{"compound": "C_O substitution in the TiN(001)/amorphous HfO2/TiN(001) sandwich containing 5.2 extra O per nm²", "system": "in a-HfO2, 8.1 Å from the outermost atomic plane of the electrode at interface 1, coordinated by 4 Hf, 8.6×10¹³ cm⁻²", "method": "LAK", "remark": "one site in one model; the defect moves or rebonds away from this site; includes another atom's leaving its site", "defect-to-electrode electron transfer (Bader charge analysis)": 1.51, "carbon Bader charge [e]": 1.24}
{"compound": "gadolinium-doped ZrO2 in the polar Pca2_1 phase, Gd on 6.25% of cation sites with compensating V_O on 1.56% of O sites", "system": "zero stress, single Zr30Gd2O63 SQS, lowest-energy unconstrained switching path found, 32 f.u. reversed", "method": "r2SCAN+rVV10", "remark": "4f levels left out", "transition-state cell volume normalized per cation site [Å3]": 34.37, "calculated VBM–CBM gap (at the transition state) [eV]": 4.3}
{"compound": "gaseous TaCl5(OH2)", "system": "name: aquapentachlorotantalum", "method": "binary-encounter-Bethe (BEB) theory on Hartree-Fock orbitals with an ωB97M-V threshold", "remark": "not checked against measurements; Hartree-Fock's electronic state may differ from DFT's", "Maxwell-averaged electron ionisation rate coefficient ⟨σv⟩ at Te = 2 eV [m³/s]": 2.7e-16, "Maxwell-averaged electron ionisation rate coefficient ⟨σv⟩ at Te = 3 eV [m³/s]": 2.9e-15, "Maxwell-averaged electron ionisation rate coefficient ⟨σv⟩ at Te = 5 eV [m³/s]": 2.3e-14, "Maxwell-averaged electron ionisation rate coefficient ⟨σv⟩ at Te = 10 eV [m³/s]": 1.3e-13}
{"compound": "surface-aminated monoclinic HfO2(001) with 3.8 × 10¹⁴ bridging NH2/cm² and 3.8 × 10¹⁴ bridging OH/cm², after adsorption of 1.9 × 10¹⁴ HCl/cm²", "system": "removal of one surface atom as H2O(g), surface unit cell of 1.05 nm²", "method": "rev-vdW-DF2//r2SCAN+rVV10", "remark": "not checked against measurements; a rebuilt layer, which a real surface needn't reach; an upper bound; the starting surface has a lower form", "minimum removal energy over the sites sampled, any ligands coming from the surface [eV]": 2.08}
{"compound": "one Bi atom on free-standing monolayer 1H-MoSe2 with one Mo vacancy", "method": "HSE06+rVV10 on r2SCAN+rVV10 geometries", "remark": "not checked against measurements; a trap on the path costs more to leave; assumes that the spin changes freely; leaving the opening costs more", "penetration barrier through the sheet from the landing site [eV]": 1.22}
{"compound": "cluster of 6 Mo atoms on a MoS2 monolayer", "system": "minimum-energy configuration found, non-reacted with the surface", "method": "rev-vdW-DF2", "remark": "the same calculation in r2SCAN+rVV10 missed its lab check; rests on an intact structure that is metastable against reacting with the surface", "energy cost of splitting off one atom as an isolated adatom [eV]": 3.79, "energy to split into supported clusters of 4 and 2 atoms [eV]": 4.37}
{"compound": "dissociation of adsorbed AlH(acac) into adsorbed AlH and adsorbed acac on Al/Sc-terminated Al3Sc(111)", "system": "acac: acetylacetonate", "method": "optB88-vdW//rev-vdW-DF2", "remark": "the same calculation in rev-vdW-DF2 missed its lab check; DFT didn't follow the whole path", "ETS − EIS, with the adsorbed reactant as initial state [eV]": 0.63}
{"compound": "amorphous ternary oxide containing indium and gallium in a mole ratio of 2 to 1", "system": "O atom (bonded to 4 In at 2.07 to 2.28 Å), defect-free, melt-quenched sample 2", "method": "r2SCAN with semicore states", "remark": "such values missed their lab check; a learned potential made the glass", "C_Q(¹⁷O) [MHz]": -1.77}
{"compound": "the reaction SiHF* → SiH* + F* on Ru(0001)", "method": "RPBE//rev-vdW-DF2", "remark": "not checked against measurements; a bond is so stretched that an adsorbate may be little more than its pieces", "reaction energy for separately adsorbed reactants and products [eV]": 1.26}
{"compound": "non-crystalline In–Ga–Zn oxide with [In]:[Ga]:[Zn] = 2:2:1", "system": "In atom (bonded to 6 O at 2.12 to 2.43 Å), defect-free, melt-quenched sample 3", "method": "r2SCAN with semicore states", "remark": "such values missed their lab check, which had only other elements; a learned potential made the glass", "¹¹⁵In quadrupolar coupling constant C_Q [MHz]": 188}
{"compound": "clean molybdenum (110) surface", "system": "reaction Mo(PhEt)2 → C16H19Mo* + H* (by C-H scission; Mo(PhEt)2 = bis(ethylbenzene)molybdenum) at a full inhibitor layer of (dimethylamino)trimethylsilane (bound by SiMe3(NMe2) → SiC5H14N* + ½ H2; 2.0 per nm²), less one molecule per cell,, 1.54 nm² periodic slab, gas held at 10 Pa", "method": "transition-state theory on optB88-vdW//r2SCAN+rVV10", "remark": "not checked against measurements; a structure isn't fully relaxed; with estimated vibrations", "log10 of the reactive uptake coefficient at 250 °C": 0.0}
{"compound": "gas-phase reaction GeMe3(NiPr2) → GeHMe3 + iPrN=CMe2", "method": "ωB97M(2)//PBE0-D3(BJ)", "remark": "not checked against measurements", "molar enthalpy of reaction, Δ_rH_m, at 298 K [kJ mol⁻¹]": 70.4}
{"compound": "4H-SiC (P63mc) with Te on 2.08% of the C sites (1.0×10²¹ cm⁻³)", "system": "periodic array of neutral dopants, site beside 4 Si (hexagonal), at the undoped r2SCAN lattice, site symmetry m, no spin-orbit coupling", "method": "r2SCAN", "remark": "not checked against measurements; another form is close in energy, and other methods may prefer it", "calculated mean energy of the in-gap impurity band above the valence band maximum [eV]": 1.88, "calculated lowest energy of the dopant-induced band in the gap, referenced to the top of the valence band [eV]": 1.46, "calculated E_top − E_VBM for the impurity band in the gap [eV]": 2.02, "occupancy of the in-gap impurity band [%]": 100, "projection of the in-gap impurity band onto the Te atom [%]": 6, "projection of the in-gap impurity band onto the atoms adjacent to Te [%]": 24}
{"compound": "antipolar orthorhombic ZrO2 (Pbca) with 6.25% of the cations replaced by Ga and 3.12% of the anions by F", "system": "fully relaxed, single Zr30Ga2O62F2 SQS", "method": "r2SCAN+rVV10", "remark": "not checked against measurements", "E − E_Pca2_1 [meV per formula unit]": 1.6}
{"compound": "the gas-phase dissociative ionization e⁻ + AlCl(OEt) → Al(OEt)⁺ + Cl + 2 e⁻", "method": "B2GP-PLYP-D3(BJ)//ωB97X-D3(BJ)", "remark": "not checked against measurements", "thermochemical threshold at 0 K [eV]": 11.51}
{"compound": "H3PO4-mediated Si–N bond cleavage in the Si(OH)3-NHSiF3 cluster model of SiN_x in water", "system": "3 added explicit waters, c(etchant) = 1 mol/L, along the associative path", "method": "ωB97M-V/SMD//B3LYP-D4", "remark": "this method missed its lab check", "third-intermediate (adduct) electronic energy relative to the reactants at infinite separation [kJ mol⁻¹]": -25.3, "electronic energy of the fourth transition state relative to the separated reactants (Si-N breaks and 2 H transfers) [kJ/mol]": -8.2, "electronic energy ΔE of the product complex referenced to the free reactants [kJ mol⁻¹]": -80.8}
{"compound": "elementary step Al(CH2CHCH2)I2* → Al(CH2CHCH2)I* + I* at the Al/Ni-terminated (110) surface of NiAl", "method": "rev-vdW-DF2", "remark": "this method missed its lab check", "transition-state energy referenced to the vapour-phase reactant [eV]": -2.16}
{"compound": "clean tungsten (110) surface", "system": "reaction Hf(NEtMe)4 → Hf(NEtMe)3* + NEtMe* (Hf(NEtMe)4 = tetrakis(ethylmethylamido)hafnium) at a full inhibitor layer of pyridine (bound by pyridine → C5H4N* + ½ H2; 4.7 per nm²), 1.48 nm² periodic slab, gas held at 10 Pa", "method": "transition-state theory on rev-vdW-DF2//r2SCAN+rVV10", "remark": "not checked against measurements; from a constrained structure, not a true saddle; the final products' energy is unknown; the inhibitors move aside, over an unknown barrier; with estimated vibrations", "log10 of the site-normalized net reaction rate in s⁻¹ at 150 °C, with competing channels neglected": -65.6, "log10 of the site-normalized net reaction rate in s⁻¹ at 250 °C, with competing channels neglected": -54.4, "log10 of the site-normalized net reaction rate in s⁻¹ at 350 °C, with competing channels neglected": -46.8}
{"compound": "β-Si3N4(0001) with 6.0 NH2 and 6.0 NH per nm²", "system": "C atom (in C3H7Cl2Si; bonded to 2 H, C and Si) of the adsorbed product of the step N-H* + Si(nPr)Cl3 → N-Si(nPr)Cl2* + HCl, coverage 0.67 per nm²", "method": "HSE06 ΔSCF on r2SCAN+rVV10 geometries", "remark": "its lab check passed, but had no case like this; the product may have lower forms", "C 1s XPS binding energy referred to the vacuum level of the surface before adsorption and calibrated to a single measured peak [eV]": 288.74}
{"compound": "gas-phase dissociative ionization e⁻ + MgH(NHMe) → Mg(NHMe) + H⁺ + 2 e⁻", "method": "r2SCAN-D4//ωB97X-D3(BJ)", "remark": "not checked against measurements", "thermochemical threshold at 0 K [eV]": 16.44}
{"compound": "ionization equilibrium [GeCl4(OH)(H2O)]⁻ ⇌ H⁺ + [GeCl4(OH)2]²⁻ in water", "method": "ωB97M-V/SMD//B3LYP-D4 with 12 explicit outer waters plus a DLPNO-CCSD(T) correction found without them", "remark": "the same calculation in ωB97M-V/SMD missed its lab check; the method's mean absolute error on like measurements is 1.9 log units; a species often fell apart among outer waters", "ionisation constant pKa at 25 °C": 4.7}
{"compound": "Yb-doped layered hexagonal AlN (16.7% of cation sites, layers held flat)", "system": "fully relaxed, single Al40Yb8N48 SQS", "method": "r2SCAN+rVV10", "mean Bader net atomic charge on aluminum [e]": 2.51, "mean Bader net atomic charge on ytterbium [e]": 1.91, "mean Bader net atomic charge on nitrogen [e]": -2.41}
{"compound": "C54 TiSi2", "space_group": "Fddd", "system": "Pd on Ti's site", "method": "PBEsol", "remark": "not checked against measurements", "formation energy change ΔE_form for a -1.5% hydrostatic change in cell volume [meV]": -14, "formation energy change ΔE_form for a +1.5% hydrostatic change in cell volume [meV]": 11, "ΔEf at -2% biaxial strain in the (001) plane [meV]": -98, "ΔEf at +2% biaxial strain in the (001) plane [meV]": 0, "formation energy change ΔE_form (uniaxial stress ∥ [100], -1% strain) [meV]": -35, "formation energy change ΔE_form (uniaxial stress ∥ [100], +1% strain) [meV]": 25}
{"compound": "Ta", "space_group": "Im-3m", "system": "free-standing 1.17 nm thick (110) film, 5 layers of atoms, upper face decorated with ordered nitrogen adatoms at an areal density of 6.5 nm⁻²", "method": "PBEsol on rescaled r2SCAN geometries", "remark": "not checked against measurements", "nitrogen adsorption energy ΔE_ads per adatom (referenced to ½ N2, negative if favorable, without zero-point correction) [eV]": -2.24}
{"compound": "H-terminated Si(100)-(2×1), one H per surface dimer atom", "system": "HfI4 adsorbed, 1.18 nm² surface unit cell", "method": "r2SCAN+rVV10", "shortest Hf–H distance between the molecule and the surface (Hf in the molecule, H in the surface) [Å]": 3.08}
{"compound": "aqueous equilibrium [Fe(H2O)6]³⁺ + C10H12N2O8⁴⁻ ⇌ [Fe(C10H12N2O8)(H2O)]⁻ + 5 H2O", "system": "ligand, in any protonation state: ethylenediaminetetraacetate", "method": "r2SCAN-D4/SMD//B3LYP-D4 with 12 explicit outer waters", "remark": "the same calculation in ωB97M-V/SMD missed its lab check; the method's mean absolute error on like measurements is 1.9 log units; a ligand is largely a radical, so the oxidation state is only formal", "log10 of the complex formation constant at 25 °C": 46.9}
{"compound": "the gas-phase reaction Nb(NMe2)5 → NbH(NMe2)4 + MeN=CH2", "method": "PBE0-D3(BJ)", "absolute value of the TS imaginary frequency [1/cm]": 106, "C-H distance of the breaking bond at the TS [Å]": 2.045, "Nb-N distance of the breaking bond at the TS [Å]": 2.653, "TS Nb-H bond distance (bond being made) [Å]": 1.808}
{"compound": "gas-phase dissociative ionization e⁻ + SnMe3(tBu) → SnMe2(tBu)⁺ + CH3 + 2 e⁻", "method": "ωB97M-V//ωB97X-D3(BJ)", "remark": "not checked against measurements", "thermochemical threshold at 0 K [eV]": 9.15}
{"compound": "amorphous In-Ga-Zn oxide (In:Ga:Zn = 5:1:3)", "system": "In atom (bonded to 5 O; 2.94 Å from the defect) at an O vacancy (charge +2; the missing O was bonded to 3 In; nearest metals In at 2.3 Å, In at 2.6 Å, In at 2.6 Å, Zn at 2.9 Å and In at 2.9 Å)", "method": "r2SCAN", "remark": "not checked against measurements; a learned potential made the glass; without the cell's charged background, about 0.2 eV higher per unit of positive charge; with the core hole its sign may differ", "initial-state contribution to the In 1s binding energy shift from the average over In atoms in the defect-free film [eV]": 0.07, "change in the atom's initial-state In 1s binding energy on introducing the defect [eV]": 0.15}
{"compound": "InGaZnO4 (amorphous)", "system": "In atom (bonded to 6 O; to 5 O without the defect; 2.65 Å from the defect) at an O vacancy holding two H (charge +2; as one H on metal and a hydroxyl; the missing O was bonded to 2 Ga and 1 Zn; nearest metals Ga at 1.8 Å, Ga at 1.9 Å, Zn at 2.5 Å, Zn at 3.9 Å and Ga at 3.9 Å)", "method": "HSE06 on r2SCAN geometries", "remark": "such values missed their lab check, which had only other elements; a learned potential made the glass", "¹¹⁵In quadrupolar coupling constant C_Q [MHz]": 361}
{"compound": "stack of α-In2Se3 (fourfold side down), α-In2Se3 (fourfold side up) and α-In2Se3 (fourfold side down) (bottom to top) in AbBcA BcAaB AbBcA stacking", "system": "stacking order: bottom → top, anions: uppercase", "method": "LDA", "remark": "not checked against measurements", "calculated VBM–CBM gap [eV]": 0.3}
{"compound": "a vacancy of Ba at the 180° domain wall on (100) in tetragonal BaTiO3", "system": "with a and b clamped to SrTiO3, charge -2, defect at (0, 0, 0) of the non-polar parent's cell, one defect per 65 Å² of wall", "method": "r2SCAN+rVV10", "remark": "not checked against measurements; uncorrected for its images' field, which can attract the wall", "defect-to-DW binding energy (positive means attraction) [eV]": 0.012, "magnitude of the energy change of the defect from one domain to the other [eV]": 0.000}